Simulation summary

## NaKGe₂H₆ (No. 6)
r2SCAN+D3(BJ)-ATM results
hole mass (harmonic mean over directions): 1.118 m_e
highest zone-centre vibration of the computed cell: 1823 cm⁻¹

## Ba2AlO3Cl (P4/nmm)
r²SCAN results
hole mass (harmonic mean over directions): 1.536 m_e